Simulation summary

formula; symmetry; functional; Voigt–Reuss–Hill shear modulus [GPa]; VRH-averaged elastic modulus E [GPa]; C11 [GPa]; C12 [GPa]; C13 [GPa]; C33 [GPa]
CdZnSSe; P3m1; PET-OMat-S (machine-learned potential); 20.89; 55.31; 76.79; 38.73; 34.50; 104.6